gas-phase dissociation V(NMe2)2⁻ → V(NMe2)⁻ + NMe2 by ωB97M-V//ωB97X-D3(BJ) (remark: not checked against measurements; a ground state's spin is unsure) => dissociation energy D_0 2.82 eV